{"compound": "NaBiSSe", "space_group": "R3m", "system": "(11-20) surface, 4.1 Å film", "method": "PET-MAD-S 1.6 (machine-learned potential)", "E_surf [J/m^2]": 0.3}
{"compound": "(001) rock salt GaN surface", "system": "8.4 Å film", "method": "PBEsol+D3", "remark": "doubtful: it includes the strain energy of another functional's geometry", "E_surf [J/m^2]": 1.4}
{"compound": "(001) tetragonal MgH2 surface", "system": "15.0 Å film", "method": "rev-vdW-DF2", "remark": "doubtful: it includes the strain energy of another functional's geometry", "E_surf [J/m^2]": 0.8}
{"compound": "(100) ScInGaN3 surface", "space_group": "P21/m", "system": "16.7 Å film", "method": "PBE", "E_surf [J/m^2]": 2.3}
{"compound": "(10-10) Zr2NbN3 surface", "space_group": "P-3m1", "system": "11.0 Å film", "method": "PET-OMat-S (machine-learned potential)", "E_surf [J/m^2]": 2.2}
{"compound": "Sn2GeSTe2", "space_group": "P3m1", "system": "(11-20) surface, 8.4 Å film", "method": "PBEsol", "E_surf [J/m^2]": 0.3}
{"compound": "(100) B27 TiSi surface", "system": "9.7 Å film", "method": "rVV10", "remark": "doubtful: it includes the strain energy of another functional's geometry", "E_surf [J/m^2]": 2.5}
{"compound": "NiSi", "space_group": "Pmmn", "system": "(010) surface, 16.4 Å film", "method": "MACE-MPA-0 (machine-learned potential)", "remark": "doubtful", "E_surf [J/m^2]": 1.7}
{"compound": "(010) Zn2HfSnO6 surface", "space_group": "P21/c", "system": "8.0 Å film", "method": "MACE-MPA-0 (machine-learned potential)", "E_surf [J/m^2]": 1.0}
{"compound": "(001) WC surface", "space_group": "Cmcm", "system": "8.9 Å film", "method": "r2SCAN", "remark": "doubtful: it includes the strain energy of another functional's geometry", "E_surf [J/m^2]": 3.3, "experiment": "WC (P-6m2): mean surface energy = 2.8 J/m²"}
{"compound": "Sc4InN5", "space_group": "Immm", "system": "(010) surface, 4.6 Å film", "method": "PET-OMat-S+D3(BJ) (machine-learned potential)", "E_surf [J/m^2]": 1.5}
{"compound": "(001) SeS surface", "space_group": "P4/mmm", "system": "13.7 Å film", "method": "r2SCAN", "remark": "doubtful: it includes the strain energy of another functional's geometry", "E_surf [J/m^2]": 0.1}
{"compound": "(0001) β-MoSi2 surface", "system": "13.1 Å film", "method": "PBEsol", "E_surf [J/m^2]": 2.3}
{"compound": "(010) TiCrO4 surface", "space_group": "Cmmm", "system": "9.7 Å film", "method": "PBE", "E_surf [J/m^2]": 0.5}
{"compound": "(001) epsilon-FeSi surface", "system": "8.8 Å film", "method": "optB88-vdW", "remark": "doubtful: it includes the strain energy of another functional's geometry", "E_surf [J/m^2]": 2.5}
{"compound": "(100) Sr2LaTaAs4 surface", "space_group": "C2/m", "system": "14.3 Å film", "method": "PBE", "E_surf [J/m^2]": 1.1}